Simulation summary

zincblende SiC, Fe replacing Si, 3C polytype, charge +1, spin 1/2, about D2d symmetry, nucleus: Si with 4 C at 1.88 to 1.89 Å, 4.36 Å from the atom with the most spin, mean of 2 alike; r2SCAN on HSE06 geometries (remark: the ground state is unsure; may be spin-contaminated); N↑ − N↓ in the atom's Voronoi cell: 0.000 electrons
HfO2 in Pca21, Mg on Hf's site next to Mg on Hf's site, charge -1, spin 1/2, about C1 symmetry, nucleus: Hf with 7 O at 2.04 to 2.30 Å, 2.3 Å from the atom with the most spin; PBEsol on HSE06 geometries (remark: this charge is never the stable one; the electron may be partly the host's own); N↑ − N↓ in the atom's Voronoi cell: -0.006 electrons